When AlH<sub>3</sub>I* → AlH<sub>3</sub>* + I* on Cu(111) is calculated with r2SCAN+rVV10//rev-vdW-DF2 (remark: this method puts whole depositions too far uphill; a bond is so stretched that an adsorbate may be little more than its pieces), the surface reaction energy ΔE, each adsorbate in its own cell is -0.18 eV.
We ran optB88-vdW//rev-vdW-DF2 on the reaction of adsorbed RuH<sub>2</sub>(PF<sub>3</sub>)<sub>4</sub> with adsorbed H to form adsorbed RuH(PF<sub>3</sub>)<sub>4</sub> and adsorbed H<sub>2</sub> on the (110) surface of CsCl-structured RuSi terminated by both Ru and Si (remark: this method puts whole depositions too far uphill) and found that its surface reaction energy ΔE, each adsorbate in its own cell is -0.03 eV.
When the reaction OH* + PhSH → SPh* + H2O (PhSH = benzenethiol) on a-HfO<sub>2</sub> (6.7 OH/nm²) (1.19 nm² cell) is calculated with optB88-vdW//r2SCAN+rVV10 (remark: not checked against measurements; one patch of a glass that a learned potential made), the ΔE<sub>r</sub> for forming the adsorbed products from the non-interacting reactants is -1.01 eV, the energy of the separated products relative to the separated reactants is 0.73 eV, the net reaction energy with reactants and products at infinite separation and the surface annealed is 0.49 eV and the desorption energy of the gaseous by-product is 1.74 eV.
We ran r2SCAN+rVV10 on the reaction Sn (second layer) + Si (top layer) → Sn (top layer) + Si (second layer) (direct exchange between the top two layers; the two bonded atoms swap places directly, with no adatom or vacancy to help) on H-terminated Si(001)-(2×1) (2.36 nm² cell) (remark: not checked against measurements) and found that its reaction energy, E(products) − E(reactants) is 0.04 eV.